DFT results

According to r²SCAN+rVV10, Si7C6Ge (R3m) (pressure: 2 GPa) has a ΔV/V0 of -4.559 %.
At the r2SCAN meta-GGA level, Zr3O (P6_322) (pressure: 10 GPa) shows a ΔV/V0 of -6.118 %.
According to r2SCAN meta-GGA, Ti8Co7Ir (I4/mmm) (at 16 GPa) has a ΔV/V0 of -7.630 %.
At the DFT (PBEsol) level, Mn8Co10NiPd (I4/mmm) (pressure: 7.5 GPa) shows a ΔV/V0 of -3.252 %.
At the r2SCAN meta-GGA level, PbSi7C3Ge5 (R3m) (pressure: 4 GPa) shows a ΔV/V0 of -3.850 %.
According to r2SCAN meta-GGA, Zr6ZnSb2 (P-62m) (pressure: 1 GPa) has a ΔV/V0 of -0.853 %.
According to r2SCAN meta-GGA, Ta5CN4 (R-3m) (pressure: 6 GPa) has a ΔV/V0 of -1.716 %.
At the r2SCAN meta-GGA level, Be2Zn3S5 (R3m) (pressure: 5 GPa) shows a ΔV/V0 of -5.140 %.
At the HSE06 hybrid DFT level, Ti2FePdSb2 (I-42d) (pressure: 5 GPa) shows a ΔV/V0 of -2.991 %.
At the r2SCAN meta-GGA level, La2Ni2O5 (C2/c) (pressure: 4 GPa) shows a ΔV/V0 of -2.782 %.
At the r2SCAN meta-GGA level, ScBi3Ru2O9 (C2/m) (pressure: 20 GPa) shows a ΔV/V0 of -10.31 %.
According to HSE06 hybrid DFT, C3H9Br2IS (C2/c) (at 2 GPa) has a ΔV/V0 of -21.00 %.
At the r2SCAN meta-GGA level, Ta6Mo (I4/mmm) (pressure: 3 GPa) shows a ΔV/V0 of -1.369 %.
According to r2SCAN meta-GGA, Zr4GaB (P4/mcc) (at 10 GPa) has a ΔV/V0 of -7.021 %.
At the HSE06+D3 level, C5H5NO (P41212) (at 4 GPa) shows a ΔV/V0 of -16.68 %.
At the HSE06 hybrid DFT level, GeTiO3 (P4mm) (at 8 GPa) shows a ΔV/V0 of -10.32 %.